## Ta (Im-3m), Hf substituting for Ta, 1 in 32
DFT-PBEsol results
ΔE_sub: 0.4 eV

## spinel zinc gallium oxide (Fd-3m, cubic), Co dopant on a Ga site, on 1 of 8 sublattice sites
DFT-PBEsol results
ΔE_sub: 2.2 eV